Calculated properties

Compound & Symmetry & Case & Theory & Result \\
\hline
Ga2ScY5O2 & No. 38 & +4.5% shear strain between [010] and [100] & GAM & density of states within about 0.2 eV of the Fermi level 0.753 states/eV per atom \\
Al3Mo2Cu & P4/mmm & - & TASK & density of states within about 0.2 eV of the Fermi level 0.442 states/eV per atom \\
Sr2IrPt & R3m & - & vdW-DF3-opt1 & density of states within about 0.2 eV of the Fermi level 0.820 states/eV per atom; mean Fermi velocity 2.904 10⁵ m/s \\
Mo2O3 & R-3c & -2% uniaxial strain along [11-20] & r2SCAN & density of states within about 0.2 eV of the Fermi level 0.125 states/eV per atom; energy relative to the unstrained cell 4.483 meV/atom; uniaxial stress, positive in tension -6.823 GPa \\
B4N2PBi & No. 8 & - & HSE06 & density of states within about 0.2 eV of the Fermi level 0.161 states/eV per atom \\
Al3NAs2 & No. 164 & - & HSEsol & density of states within about 0.2 eV of the Fermi level 0.200 states/eV per atom \\
AlPd2Y3 & No. 123 & - & SG4 & density of states within about 0.2 eV of the Fermi level 0.641 states/eV per atom \\
NbS & No. 187 & +1.5% uniaxial strain along [1-100], other dimensions held & rev-vdW-DF2 & density of states within about 0.2 eV of the Fermi level 0.644 states/eV per atom; mean Fermi velocity 5.423 10⁵ m/s; energy relative to the unstrained cell 2.916 meV/atom; uniaxial stress, positive in tension 4.113 GPa \\